Q: What does r2SCAN+rVV10 give for the etch step *OH + *OH → *O + H2O(g) (H2O forming from OH and a neighbouring OH; once the site has reacted with 2 HCl) on pristine bixbyite In2O3(111) (1.78 nm² slab model) (remark: not checked against measurements; a better way to the gas may need less; the product is barely a minimum)?
A: The E_des of the gaseous product is 1.35 eV.

Q: What does r2SCAN+rVV10 give for the ligand transfer F* + Si(CH3)3(NMe2) → NMe2* + SiF(CH3)3, which hands NMe2 to a top In atom (originally bonded to 6 F) on (01-12) InF3 (A = 1.17 nm² per surface cell) (remark: not checked against measurements; includes a rearrangement after desorption)?
A: The energy change on desorption of the gaseous product is -0.11 eV.

Q: What does RPBE//r2SCAN+rVV10 give for the reaction O-H* + AlMe3 → O-AlMe2* + CH4 (first ligand exchange) on Si(111), with one OH on each top Si atom (1.15 nm² cell) (remark: not checked against measurements; includes a rearrangement after desorption)?
A: The energy required to desorb the gaseous product is -0.27 eV.

Task: estimate the RPBE//r2SCAN+rVV10 result for the etch step *Zr + *NH2 + HCl(g) → *Zr-Cl + NH3(g) (HCl turning NH2 into NH3; once the site has reacted with 2 HCl) on unpassivated ZrN(100) surface (A = 1.36 nm² per surface cell) (remark: not checked against measurements; a better way to the gas may need less).
Answer: energy change on desorption of the gaseous product 0.96 eV

Task: estimate the rev-vdW-DF2//r2SCAN+rVV10 result for the reaction O-Ga(NMe2)2* + H → O-Ga(NMe2)(NMeCH2)* + H2 (hydrogen abstraction by a radical; following O-H* + Ga(NMe2)3 → O-Ga(NMe2)2* + HNMe2; the grafted Ga is bonded to one O and one OH of the surface) on α-cristobalite SiO2(101) surface with a single-silanol density of 4.9 nm⁻² (lateral cell area of 1.63 nm²) (remark: not checked against measurements; includes a rearrangement after desorption).
Answer: ΔE_des of the gaseous product -0.14 eV

Task: estimate the HSE06-D3(BJ)//r2SCAN+rVV10 result for the etch step *TiF2 + *O + HF(g) + H2O(g) → *TiF2-F + *O-H + H2O(g) (HF splitting its H-F bond over TiF2 and O, with H2O as the proton's relay) on fluorinated (110) facet of rutile-phase TiO2 bearing 5.2 terminally bonded and 5.2 bridge-bonded fluorine atoms per nm² (initial bonds (Å) of one Ti at the site: O 1.86, O 1.90, O 1.90, O 2.02, F 1.97, F 1.97, cell area (nm²): 1.15) (remark: not checked against measurements; a better way to the gas may need less; sensitive to the slab's thickness; the product is barely a minimum; the surface is metastable, as it has a lower form).
Answer: energy change on desorption of the gaseous product 0.58 eV

Task: estimate the rev-vdW-DF2//r2SCAN+rVV10 result for the etch step *TaOF2 + *F → TaOF3(g) (the Ta is an adatom, and takes F from the terrace) on F-covered Ta(110) (7.3 F atoms per nm² on the terrace) (A = 1.23 nm² per surface cell) (remark: not checked against measurements).
Answer: energy change on desorption of the gaseous product 2.33 eV and product desorption energy, starting from its lowest-energy adsorption mode found 2.77 eV

Task: estimate the HSE06-D3(BJ)//r2SCAN+rVV10 result for the etch step *Sn + *OH + HBr(g) → *Sn-Br + H2O(g) (HBr turning OH into H2O; once the site has reacted with 1 HBr) on clean (110) face of SnO2 in the tetragonal rutile structure (1.29 nm² slab model) (remark: not checked against measurements; a better way to the gas may need less; sensitive to the slab's thickness).
Answer: E_des of the gaseous product 2.06 eV

Task: estimate the r2SCAN+rVV10 result for the etch step (*N)2(*NH)SiBr + H2O(g) → (*N)2(*NH)Si(OH) + HBr(g) (H2O replacing Br) on NH2/NH-terminated β-Si3N4(0001) (6.0 NH2/nm², 6.0 NH/nm²) (1.50 nm² slab model) (remark: not checked against measurements; a better way to the gas may need less).
Answer: E_des of the gaseous product 0.48 eV

Task: estimate the RPBE//r2SCAN+rVV10 result for the etch step *RuCl + *Cl → RuCl2(g) (the Ru is an adatom, and takes Cl from the terrace) on RuAl(110) with 4.0 Cl per nm² on the terrace (A = 1.00 nm² per surface cell) (remark: not checked against measurements; its electronic state is in doubt; r2SCAN+rVV10's magnetism here may be an artefact; the open-shell product is less sure; the product is barely a minimum).
Answer: energy change on desorption of the gaseous product 2.90 eV

Q: What does RPBE//r2SCAN+rVV10 give for the etch step (*NH)(*O)Si(OH)2 + H2O(g) + H2O(g) → (*NH)Si(OH)3 + *OH + H2O(g) (H2O breaking the Si-O back bond, with a second H2O as the proton's relay; once the site has reacted with 1 H2O) on amorphous Si2N2O with 1.7 NH2, 3.4 OH and 3.4 NH per nm² (at the Si that starts bonded to O at 1.62, O at 1.63, O at 1.66 and N at 1.71 Å, whose 1.66 Å bond breaks, 1.18 nm² cell) (remark: not checked against measurements; a better way to the gas may need less; its edge-sharing tetrahedra may be unusually reactive; one patch of a glass that a learned potential made; one site of one small amorphous model; the surface is metastable, as it has a lower form)?
A: The E_des of the gaseous product is 0.18 eV.

Task: estimate the RPBE//r2SCAN+rVV10 result for the reaction O-H* + Mn(EtCp)2 → O-Mn(EtCp)* + EtCpH (first ligand exchange) on hydroxylated α-Al2O3(0001) with 15.3 bridging OH/nm² (lateral cell area of 1.37 nm²) (remark: not checked against measurements).
Answer: ΔE_des of the gaseous product -0.32 eV

Task: estimate the rev-vdW-DF2//r2SCAN+rVV10 result for the etch step (*Si)GeCl3 + Cl(g) → *Si• + GeCl4(g) (Cl• breaking the last Ge-Si back bond, from the Ge side; once the site has reacted with 2 Cl2) on Si0.5Ge0.5(100) 2×1 with a single Cl bonded to each dimer atom (bonded neighbors of one Ge in the initial state: Cl (2.17 Å), Cl (2.18 Å), Cl (2.19 Å), Si (2.53 Å), lateral cell area 1.22 nm²) (remark: not checked against measurements; includes the strain of a crowded layer; one random arrangement of the alloy).
Answer: energy change on desorption of the gaseous product 0.32 eV

Task: estimate the RPBE//r2SCAN+rVV10 result for the ligand transfer F* + MoO2Cl2 → Cl* + MoO2FCl, which hands Cl to a top Zn atom (originally bonded to 4 F and 1 O) on fluorinated hexagonal wurtzite (P6_3mc) ZnO(10-10) with 11.9 F/nm² (A = 1.34 nm² per surface cell) (remark: not checked against measurements; includes a rearrangement after desorption; other bonds change too; the surface is metastable, as it has a lower form).
Answer: energy change on desorption of the gaseous product -1.23 eV

Task: estimate the rev-vdW-DF2//r2SCAN+rVV10 result for the reaction NH2* + H2O2 → OOH* + NH3 (surface group's replacement) on AlN(10-10) passivated with one NH2 group per top-layer Al and one H atom per top-layer N (lateral cell size 0.93 nm²) (remark: not checked against measurements; includes a rearrangement after desorption; other bonds change too).
Answer: energy required to desorb the gaseous product -0.73 eV